Computed values

Within DFT-r2SCAN, the point defect $\mathrm{Cu_{Ir}}$ in A15 Mo$_{3}$Ir (on 1 of 8 sublattice sites) is found to have a cell parameter a of 4.957 angstrom, a mean dopant–neighbour distance over the 12 closest atoms of 2.730 angstrom and a relative change in volume per atom of -0.576 %.